Task: estimate the r²SCAN+rVV10 result for the reaction O-Ga(NMe2)2* + NH3 → O-Ga(NH2)(NMe2)* + HNMe2 (co-reactant's ligand exchange; following O-H* + Ga(NMe2)3 → O-Ga(NMe2)2* + HNMe2; the grafted Ga is bonded to one O and one OH of the surface) on (101) surface of α-cristobalite SiO2 with 4.9 Q³ silanols per nm² (A_cell = 1.63 nm²) (remark: the saddle covers only a later part of the step).
Answer: change in zero-point energy from the adsorbed initial state to the transition state -0.03 eV and change in zero-point energy from the separated reactants to the transition state 0.10 eV